Simulation summary

1. Si, Nb(i) center, charge +1, spin 1, about C3v symmetry, nucleus: Si with 4 Si at 2.35 to 2.44 Å and 1 Nb at 2.75 Å, 2.75 Å from the atom with the most spin, mean of 3 alike: DD-PBE0 on HSE06 geometries (remark: sensitive to the k-mesh) net spin within the atom's Voronoi cell 0.114 electrons
2. Al(CH3)BrCl adsorbed on Al-terminated Al3Ti(110): optB88-vdW//rev-vdW-DF2 (remark: the same calculation in rev-vdW-DF2 missed its lab check on binding energies) adsorption Gibbs free energy ΔG_ads(T, p) at T = 200 °C and p = 10 Pa, harmonic approximation -0.47 eV, adsorption Gibbs free energy ΔG_ads(T, p) at T = 300 °C and p = 10 Pa, harmonic approximation -0.21 eV, adsorption Gibbs free energy ΔG_ads(T, p) at T = 400 °C and p = 10 Pa, harmonic approximation 0.06 eV
3. N-segregated Ru(0001)/TiN(001) coincidence interface, most favorable segregation site, 1 solute per 1.01 nm², supercell with 16:11 surface cells, rotation angle 4.3°, in-plane strains in TiN of 3.1% and -0.2%: r²SCAN (remark: an idealized interface, with no sites tried inside the TiN) distance from the N solute to the nearest Ru atom 1.89 angstrom, distance from the N solute to the nearest Ti atom 1.96 angstrom, distance from the N solute to the nearest N atom 2.33 angstrom, Bader charge of the nitrogen solute -1.15 e, V_Voronoi of the N solute 8.6 Å3
4. Si40C44H60 model of a-SiC:H at 42 at% H, one HF molecule: rev-vdW-DF2 on r²SCAN+rVV10 geometries (remark: not checked against measurements; the glass is a bond-switching model) energy barrier for permeation from the gas phase to the highest saddle point on the most favourable path through the glass, median across 5 simulation cells 0.80 eV, activation energy for diffusion, from the most stable site to the top of the easiest path through the glass (median of 5 cells) 1.14 eV
5. otherwise H-saturated Si(001)(2×1), reaction AsH3(g) → AsH2* + H* (dissociative adsorption; AsH2 goes to the Si atom and H to the Ge atom) at the two atoms of one dimer (bare Si and bare Ge), lateral cell area of 2.36 nm²: transition-state theory on ωB97M-V//r²SCAN+rVV10 with a CCSD(T) cluster correction (remark: r2SCAN+rVV10 missed its lab check on barriers) log10 of the rate in s⁻¹ per unoccupied site for gas-phase reactant at 1 Torr crossing the barrier at 400 °C 3.3, log10 of the rate in s⁻¹ per unoccupied site for gas-phase reactant at 1 Torr crossing the barrier at 600 °C 3.1, log10 of the rate in s⁻¹ per unoccupied site for gas-phase reactant at 1 Torr crossing the barrier at 800 °C 3.1, log10 of the rate in s⁻¹ per unoccupied site for gas-phase reactant at 1 Torr crossing the barrier at 1000 °C 3.1, base-10 logarithm of the rate constant (s⁻¹) at 400 °C, with the adsorbed state as the initial state 7.7, base-10 logarithm of the rate constant (s⁻¹) at 600 °C, with the adsorbed state as the initial state 8.8
6. Pd2In (Pnma), r2SCAN-relaxed structure, b < a < c: r²SCAN product of bulk resistivity and electron mean free path for current along a, with constant mean free path 22.3 ×10⁻¹⁶ Ω m², ρλ along the b axis at constant λ 11.1 ×10⁻¹⁶ Ω m², ρ₀λ product along c (constant mean free path approximation) 10.1 ×10⁻¹⁶ Ω m², resistivity × mean free path (constant MFP, based on direction-averaged conductivity) 12.8 ×10⁻¹⁶ Ω m²
7. amorphous InGaZnO4 (cooled at 270 K/ps), O atom (bonded to 1 Ga and 2 Zn; 3.32 Å from the defect) at an O vacancy holding one H (charge +1; as H on metal; the missing O was bonded to 2 In and 2 Zn; nearest metals In at 1.9 Å, In at 2.4 Å, Zn at 2.8 Å, Zn at 2.8 Å and Zn at 3.0 Å): r²SCAN (remark: such values missed their lab check; a learned potential made the glass) oxygen-17 quadrupolar coupling C_Q 4.05 MHz, electric-field-gradient (EFG) asymmetry η 0.76
8. single N atom inserted into amorphous Ta2N, in one cell, at the most stable site, with nearby atoms Ta 2.14, Ta 2.14, Ta 2.15, Ta 2.19, Ta 2.20, Ta 2.48 Å away, without zero-point energy: r²SCAN (remark: not checked against measurements; a learned potential made the glass) dissolution energy per atom from gaseous N2 at the most stable site -2.36 eV
9. amorphous Ga-Zn oxide (Ga:Zn = 1:2), O atom (bonded to 1 Ga and 3 Zn; to 1 Ga and 2 Zn without the defect; 3.36 Å from the defect) at interstitial H (charge -1; as a hydroxyl; nearest metals Ga at 2.3 Å, Zn at 2.3 Å, Zn at 2.4 Å, Zn at 2.6 Å and Zn at 2.7 Å): r²SCAN (remark: such values missed their lab check; a learned potential made the glass; metals trap two of the electrons, and in HSE06 such forms are almost never as stable as charge +1; includes a lasting rearrangement of the glass) oxygen-17 quadrupolar coupling C_Q -4.71 MHz, electric-field-gradient (EFG) asymmetry η 0.30
10. bare W(110), reaction [C2H3O2]* + HfCp(OMe)3 → OMe* + [C2H3O2]Hf(C5H5)(OMe)2* (HfCp(OMe)3 = (cyclopentadienyl)trimethoxohafnium) at a full inhibitor layer of acetic acid (bound by AcOH → C2H3O2* + ½ H2; 7.4 per nm²), 1.48 nm² cell, gas at 10 Pa: transition-state theory on r²SCAN+rVV10 (remark: not checked against measurements; from a constrained structure, not a true saddle; with estimated vibrations) lg(A/s⁻¹) for the forward reaction of the adsorbed reactant, T = 250 °C 7.1, log k (base 10, k in s⁻¹) for the surface reaction from the adsorbed state at 250 °C -40.1
11. hydrolysis of the Si–Ge bond in the SiGe cluster model Si(GeH3)(OH)2-GeH3 by H2O in aqueous solution, 3 additional explicit water molecules, pure water, associative mechanism: ωB97M-V/C-PCM//B3LYP-D4 (remark: this method missed its lab check; in ωB97M-V/SMD it lies below a neighboring minimum, so is no barrier from that side) first transition-state free energy with respect to infinitely separated reactants (silicon–oxygen bond formation and hydrogen transfer, 25 °C) 76.6 kJ/mol, free energy of the third activated complex (H transfer) relative to the sum of the individual reactant free energies at 25 °C 48.8 kJ/mol
12. methylated amorphous SiO2 (a model of SiOCH), with 2.8 Si-CH3 and 1.4 OH per nm², phenol adsorbed, 1.45 nm² cell, gas at 10 Pa: transition-state theory on optB88-vdW//r²SCAN+rVV10 (remark: not checked against measurements; one patch of a glass that a learned potential made; the slab may have a lower form) log10 of the equilibrium site occupancy (fraction of sites) by the intact molecule at 250 °C, neglecting reactions -4.3
13. centrosymmetric orthorhombic (Pbcn) Hf0.5Zr0.5O2 with Si dopants on 3.12% of the metal sites, fully relaxed Zr16Hf15SiO64 supercell, one special quasi-random structure: GGA-PBEsol (remark: not checked against measurements) energy relative to the polar orthorhombic Pca2_1 phase 66.1 meV per formula unit
14. Cl atom transfer from adsorbed SiCl3CH3 to the Si-terminated (112) surface of tetragonal MoSi2, leaving SiCl2CH3*: harmonic transition-state theory on RPBE//rev-vdW-DF2 log₁₀(k_−1/s⁻¹), reverse step, per site with θ = 1 for each reacting adsorbate, T = 300 °C -6.6, log10 of the probability of reaction per surface impingement from the gas at 300 °C -14.8
15. β-Ga2O3 (C2/m), C on O's site, on the O site with 3 Ga neighbours at a mean 1.87 Å, net spin 1 μB at charge +1 and 0 μB at charge 0: HSE06 + one-dimensional multiphonon theory (remark: one charge is never the lowest (negative U); the host also self-traps holes; from an extrapolated curve; depends on where the coupling is taken; such values missed their lab check badly, and real capture can be far faster) direct multiphonon hole capture cross-section at 300 K, charge state 0 1.2e-16 cm², direct multiphonon hole capture cross-section at 150 K, charge state 0 1.1e-16 cm², direct multiphonon hole capture cross-section at 450 K, charge state 0 1.6e-16 cm², direct multiphonon rate coefficient for hole capture at T = 300 K into the defect with initial charge q = 0 7.4e-10 cm³/s, E_a of the hole-capture cross-section σ_p(T) around 300 K (initial charge state q = 0) 0.01 eV
16. anatase TiO2 supercell of 16 formula units containing 3 substitutional Ga (Ti site) and 1 interstitial Ga, space group P1, fully optimized lattice, most stable atomic arrangement found, axes referred to ideal anatase with a ≤ b: DFT-LDA (remark: not checked against measurements) lattice parameter a 3.774 angstrom, unit cell parameter b 3.790 angstrom, c 9.398 angstrom, cell volume divided by the number of formula units 33.60 Å3, max(abs(α − 90°), abs(β − 90°), abs(γ − 90°)) 0.1 deg